Simulation summary

| compound | space group | case | method | remark | result |
|---|---|---|---|---|---|
| IGZO | P2/m, No. 10 | Si–Si defect pair (Si_Ga–Si_Ga), Ga and Zn ordered in rows, charge +2, atom: O with 1 Si at 1.66 Å, 1 Ga at 2.01 Å and 1 Zn at 2.12 Å, 1.7 Å from the defect | HSE06 ΔSCF on r2SCAN geometries | such values missed their lab check | core-level O 1s binding-energy shift (relative to the same site in the perfect crystal) 1.40 eV; core-level O 1s binding-energy shift (relative to the mean over O's sites in the perfect crystal) 1.67 eV |
| In-Ga-Zn oxide (amorphous, 1:3:6 metal atomic ratio) | - | O atom (neighbours Ga at 1.84 Å (which has 4 O), Zn at 1.94 Å (5 O), Zn at 2.31 Å (5 O), In at 2.34 Å (6 O)), defect-free, quenched sample 1 | LAK ΔSCF on r2SCAN geometries | not checked against measurements; a learned potential made the glass | core-level O 1s binding-energy shift (relative to its element's mean in the defect-free film) -0.08 eV |
| amorphous InGaZn4O7 with an amorphous Al2O3 overlayer | - | O atom (bonded to 2 Al at 1.81 to 1.92 Å and 2 Zn at 1.99 to 2.08 Å; 3.0 Å from the defect's centre; 0.2 Å into the amorphous Al2O3 from the interface) at C on O's site with added H (charge -1; 1.6 Å into the amorphous InGaZn4O7 from the interface) in a stack | r2SCAN ΔSCF on HSE06 geometries | atoms' shifts narrowly missed their lab check; one small model of the interface; a lower structure may be missing | core-level O 1s binding-energy shift (relative to the same atom without the defect) -0.28 eV |
| pristine aluminum (111) substrate | - | O atom (bonded to C, and to Al of the surface; accepting an H bond from O) of intact adsorbed acetylacetone (enol), coverage 0.91 per nm² | PBEsol ΔSCF on r2SCAN+rVV10 geometries | not checked against measurements | core-level O 1s binding-energy shift (relative to O bonded to C in gaseous Hacac, after adding the adsorbate-free surface's work function) -1.66 eV |
| In-Ga-Zn oxide (amorphous, 4:2:3 metal atomic ratio) | - | O atom (of a hydroxyl; neighbours In at 2.20 Å (which has 5 O), In at 2.23 Å (6 O), Zn at 2.31 Å (3 O); H at 0.981 Å; 0.98 Å from the defect) at interstitial H (charge -1; as a hydroxyl; nearest metals Zn at 2.6 Å, In at 2.6 Å, In at 2.7 Å, Ga at 2.8 Å and Ga at 3.1 Å) | r2SCAN ΔSCF | a learned potential made the glass; it may ionize in a larger cell; metals trap two of the electrons, and in HSE06 such forms are almost never as stable as charge +1; without the cell's charged background, about 0.2 eV higher per unit of positive charge | core-level O 1s binding-energy shift (relative to its element's mean in the defect-free film) 1.41 eV |
| monoclinic HfO2(001) on amorphous SiO2 | - | O atom (bonded to 2 Hf at 1.92 to 1.93 Å with an angle of 139°; 2.3 Å from the defect's centre; 0.3 Å into the monoclinic HfO2 from the interface) at interstitial H (charge -1; 1.2 Å into the monoclinic HfO2 from the interface) in a stack | r2SCAN ΔSCF on HSE06 geometries | atoms' shifts narrowly missed their lab check; one small model of the interface | core-level O 1s binding-energy shift (relative to the same atom without the defect) -0.47 eV |
| dimerized Si(100) (2×1) with a monolayer of Cl, one on each dimer atom | - | O atom (bonded to Ru, and to Si of the surface; one of 2 alike) of intact adsorbed RuO4, coverage 0.85 per nm² | r2SCAN ΔSCF on r2SCAN+rVV10 geometries | not checked against measurements; at best metastable, as a reacted form is lower; a bond of the surface opens; less sure, as electrons probably drifted into a level that the hole pulls down | core-level O 1s binding-energy shift (relative to O bonded to Ru in gaseous RuO4) -2.93 eV; final-state (screening) part of the O 1s shift (relative to O bonded to Ru in gaseous RuO4) -1.77 eV |
| pristine molybdenum (110) substrate | - | O atom (bonded to C, and to 3 Mo of the surface) of intact adsorbed acetic acid, coverage 0.89 per nm² | r2SCAN ΔSCF on r2SCAN+rVV10 geometries | not checked against measurements | core-level O 1s binding-energy shift (relative to O bonded to C in gaseous AcOH, after adding the adsorbate-free surface's work function) -1.78 eV; initial-state part of the O 1s shift (relative to O bonded to C in gaseous AcOH, after adding the adsorbate-free surface's work function) 2.48 eV; final-state (screening) part of the O 1s shift (relative to O bonded to C in gaseous AcOH, after adding the adsorbate-free surface's work function) -4.26 eV |
| amorphous ternary oxide containing indium and gallium in a mole ratio of 1 to 1 | - | O atom (neighbours Ga at 1.88 Å (which has 4 O), In at 2.21 Å (6 O), In at 2.22 Å (6 O), In at 2.36 Å (6 O)), defect-free, quenched sample 3 | LAK ΔSCF on r2SCAN geometries | not checked against measurements; a learned potential made the glass | core-level O 1s binding-energy shift (relative to its element's mean in the defect-free film) 0.47 eV |
| HfO2/SiO2 on Si(001) | - | O atom (bonded to 2 Si at 1.65 to 1.66 Å with an angle of 139°; 2.6 Å from the defect's centre; 2.9 Å into the amorphous SiO2 from the Si/SiO2 interface at the channel's upper face) at an O vacancy (charge 0; 2.2 Å into the amorphous SiO2 from the Si/SiO2 interface at the channel's upper face) in a stack | r2SCAN ΔSCF on HSE06 geometries | atoms' shifts narrowly missed their lab check; one small model of the interface | core-level O 1s binding-energy shift (relative to the same atom without the defect) -0.38 eV |
| W(110)/a-SiO2/W(110) (+1.8 O/nm²) | - | O atom (bonded to 3 W at 2.00 to 2.12 Å; 1.1 Å outside the electrode's outer plane) in a stack | r2SCAN ΔSCF | atoms' shifts narrowly missed their lab check; one small model of the interface; the stack has a lower, rebuilt form; the shift's zero is unsure by a few tenths of an eV | core-level O 1s binding-energy shift (relative to the mean line 3 to 5.5 Å from the metal in the amorphous SiO2) -2.07 eV |
| amorphous form of In2O3 | - | O atom (neighbours In at 2.08 Å (which has 4 O), In at 2.19 Å (4 O), In at 2.24 Å (5 O), In at 2.29 Å (7 O); 2.55 Å from the defect) at an O vacancy (charge 0; the missing O was bonded to 3 In; nearest metals In at 1.8 Å, In at 1.8 Å, In at 2.5 Å, In at 3.4 Å and In at 3.7 Å) | LAK ΔSCF on r2SCAN geometries | not checked against measurements; a learned potential made the glass | core-level O 1s binding-energy shift (relative to its element's mean in the defect-free film) 0.44 eV |
| hydroxylated hexagonal La2O3(0001) (10.0 OH/nm²) | - | O atom (in CH3O3S; bonded to S, and to La of the surface; accepting an H bond from O) of the adsorbed product of the step OH* + MeSO3H → O3SMe* + H2O, coverage 0.83 per nm² | HSE06 ΔSCF on r2SCAN+rVV10 geometries | its lab check passed, but had no case like this; one of several forms of this termination; the surface is metastable, as it has a lower form; the substrate's O line converged slowly; the product may have lower forms; a little less sure, as it converged slowly | core-level O 1s binding-energy shift (relative to the substrate's own line) 4.13 eV |
| a-HfO2 functionalized with OH at 6.7 groups/nm² | - | O atom (bonded to C, and to Hf of the surface) of intact adsorbed acetic acid, coverage 0.84 per nm² | HSE06 ΔSCF on r2SCAN+rVV10 geometries | not checked against measurements; one small patch, and a learned potential made the glass | core-level O 1s binding-energy shift (relative to O bonded to C in gaseous AcOH) -0.86 eV |
| In-Ga-Zn oxide (amorphous, 10:1:1 metal atomic ratio) | - | O atom (neighbours In at 2.07 Å (which has 5 O), In at 2.10 Å (6 O), In at 2.13 Å (6 O); 2.88 Å from the defect) at an O vacancy (charge 0; the missing O was bonded to 3 In; nearest metals In at 1.9 Å, In at 2.0 Å, In at 2.3 Å, In at 3.5 Å and In at 3.8 Å) | HSE06 ΔSCF on r2SCAN geometries | not checked against measurements; a learned potential made the glass; it may ionize in a larger cell | core-level O 1s binding-energy shift (relative to its element's mean in the defect-free film) -0.61 eV |
| In-Ga-Zn oxide (amorphous, 2:1:1 metal atomic ratio) | - | O atom (neighbours Ga at 1.86 Å (which has 4 O), In at 2.18 Å (4 O), In at 2.19 Å (5 O), Zn at 2.22 Å (4 O); 2.68 Å from the defect) at an O vacancy holding one H (charge +1; as H on metal; the missing O was bonded to 2 Ga and 1 Zn; nearest metals Ga at 1.8 Å, Zn at 1.9 Å, Ga at 2.6 Å, Ga at 2.7 Å and Ga at 3.7 Å) | HSE06 ΔSCF on r2SCAN geometries | not checked against measurements; a learned potential made the glass; without the cell's charged background, about 0.2 eV higher per unit of positive charge | core-level O 1s binding-energy shift (relative to its element's mean in the defect-free film) 0.77 eV |